When an O atom (bonded to 2 In, 1 Ga and 1 Zn; 3.28 Å from the defect) at an O vacancy holding one H (charge -1; as H on metal; the missing O was bonded to 3 In and 1 Ga; nearest metals Ga at 2.0 Å, In at 2.2 Å, In at 2.3 Å, In at 2.7 Å and In at 3.0 Å) in amorphous InGaZnO4 of low density (5.53 g/cm³) is calculated with HSE06 on r2SCAN geometries (remark: such values missed their lab check; a learned potential made the glass; metals trap two of the electrons, and in HSE06 such forms are almost never as stable as charge +1), the ¹⁷O NMR quadrupolar coupling parameter C_Q is 3.28 MHz.